Crystal  Symmetry  Method  N(E) within ~0.2 eV of E_F [states/eV per atom]  Fermi velocity averaged over the Fermi surface [10⁵ m/s]
Mn  Fm-3m, #225  r2SCAN  1.312  4.262